ruthenium tetroxide (space group C2/c, #15) (-1.5% biaxial strain parallel to (100)) was studied in r2SCAN+D3(BJ), where its maximum distance from Ru to its first-shell neighbors equals 1.688 Å and its strain perpendicular to the (100) plane equals 0.856 %. ScGaAl4N6 (space group Cm) was studied in LAK (remark: doubtful), where its hole eff. mass (directional harmonic avg.) equals 0.922 m₀.